Computed values

r²SCAN+U predicts that ZnAlCrO4 (space group Imma) has a bulk/shear modulus ratio of 2.13, a vl of 8.15 km s⁻¹, a S-wave velocity VS of 4.38 km s⁻¹, an average elastic wave velocity vm of 4.89 km s⁻¹, a Debye temp. of 679 K and a minimum lattice thermal conductivity of 2.0 W/(m K).
r2SCAN gives CsReF6 (space group R-3) a bulk/shear modulus ratio of 2.35, a vl of 2.12 km s⁻¹, a S-wave velocity VS of 1.10 km s⁻¹, an average elastic wave velocity vm of 1.23 km s⁻¹, a Debye temp. of 140 K and a minimum lattice thermal conductivity of 0.35 W/(m K).
r2SCAN gives TiNi2B4 (space group Immm) (remark: metallic, and in good metals electrons carry most of the heat) a bulk/shear modulus ratio of 1.55, a vl of 9.02 km s⁻¹, a S-wave velocity VS of 5.31 km s⁻¹, an average elastic wave velocity vm of 5.88 km s⁻¹, a Debye temp. of 869 K and a minimum lattice thermal conductivity of 2.7 W/(m K).
r2SCAN predicts that Zr6PtGa (space group Pm-3) (remark: metallic, and in good metals electrons carry most of the heat) has a bulk/shear modulus ratio of 2.61, a vl of 4.63 km s⁻¹, a S-wave velocity VS of 2.33 km s⁻¹, an average elastic wave velocity vm of 2.61 km s⁻¹, a Debye temp. of 285 K and a minimum lattice thermal conductivity of 0.69 W/(m K).
r2SCAN gives CaNi4Ga (space group Cmmm) (remark: metallic, and in good metals electrons carry most of the heat) a bulk/shear modulus ratio of 2.04, a vl of 5.70 km s⁻¹, a S-wave velocity VS of 3.10 km s⁻¹, an average elastic wave velocity vm of 3.46 km s⁻¹, a Debye temp. of 429 K and a minimum lattice thermal conductivity of 1.1 W/(m K).
r2SCAN predicts that BaZnSbF (space group P4/nmm) has a bulk/shear modulus ratio of 2.34, a vl of 3.53 km s⁻¹, a S-wave velocity VS of 1.84 km s⁻¹, an average elastic wave velocity vm of 2.06 km s⁻¹, a Debye temp. of 212 K and a minimum lattice thermal conductivity of 0.48 W/(m K).
r2SCAN gives LaScPt2Ge2 (space group P-3m1) (remark: metallic, and in good metals electrons carry most of the heat) a bulk/shear modulus ratio of 2.19, a vl of 4.44 km s⁻¹, a S-wave velocity VS of 2.37 km s⁻¹, an average elastic wave velocity vm of 2.64 km s⁻¹, a Debye temp. of 290 K and a minimum lattice thermal conductivity of 0.69 W/(m K).
r2SCAN gives Ti2TaRu3 (space group P4/mmm) (remark: metallic, and in good metals electrons carry most of the heat) a bulk/shear modulus ratio of 2.22, a vl of 5.98 km s⁻¹, a S-wave velocity VS of 3.17 km s⁻¹, an average elastic wave velocity vm of 3.54 km s⁻¹, a Debye temp. of 429 K and a minimum lattice thermal conductivity of 1.1 W/(m K).